Cs2Ag2ZrS4 (space group C222, orthorhombic)
functional: r²SCAN
ε(0): 8.6

Ba2HgO2Br2 (space group C2/m, monoclinic), +2.4% uniaxial strain along [001]
functional: r²SCAN
ε(0): 10.1